Na₂SO₃ (disodium sulfite) in P-3, (10-12) surface plane; r²SCAN; surface energy 0.43 J/m2
IrIn in C2/m, (110) surface; r²SCAN; surface energy 1.40 J/m2
CaAgF₄(112) slab in I4/mcm; r²SCAN; surface energy 0.56 J/m2
Ag2HgSiTe3S in Cm, (010) surface; r²SCAN+rVV10; surface energy 0.44 J/m2
BiInTa₂O₈(100) slab in P2/c; r²SCAN; surface energy 0.65 J/m2
Sr₈Al₁₂O₂₄TeSe(110) slab in P-43m; r²SCAN (remark: may be polar); surface energy 1.30 J/m2
Zn3V2O8 in Cmce, (131) surface; r²SCAN; surface energy 0.69 J/m2
LaSbO₄ (lanthanum orthoantimonate) in C2/c, (110) surface plane; r²SCAN; surface energy 0.98 J/m2
Ti3GeN in Cmcm, (130) surface; r²SCAN; surface energy 1.71 J/m2
Mn₅Fe₅Si₆(100) slab in Amm2; r²SCAN; surface energy 1.86 J/m2
chalcopyrite magnesium germanium diphosphide(102) slab; r²SCAN+rVV10; surface energy 0.95 J/m2
YbIn2 in P63/mmc, (11-20) surface; r²SCAN+rVV10; surface energy 1.05 J/m2
Zr₄ZnO₂(131) slab in Cmcm; r²SCAN; surface energy 1.60 J/m2
UPt in Cmcm, (101) surface; r²SCAN; surface energy 1.20 J/m2
NdCo₄Ga(21-30) slab in P6/mmm; r²SCAN; surface energy 1.66 J/m2
Sr₂NiGe₃(20-21) slab in P6/mmm, without spin polarization; r²SCAN; surface energy 0.84 J/m2
Sc2OsRh in Fm-3m, (311) surface; r²SCAN; surface energy 2.31 J/m2
Pt₂CuSn₄(10-14) slab in R-3m; r²SCAN+rVV10; surface energy 1.05 J/m2
ScNi(110) slab in Pm-3m, without spin polarization; r²SCAN; surface energy 1.45 J/m2
Fe₅Co₄Ge(0001) slab in R-3m; r²SCAN; surface energy 2.22 J/m2
ZrNbCo₄(210) slab in F-43m; r²SCAN; surface energy 2.55 J/m2
BiZr₂O₂(102) slab in I4/mmm; r²SCAN; surface energy 1.05 J/m2
CoIn₃(212) slab in P4₂/mnm, without spin polarization; RPBE; surface energy 0.60 J/m2
BaAl₂Te₂Se₂(011) slab in Cccm; r²SCAN+rVV10; surface energy 0.32 J/m2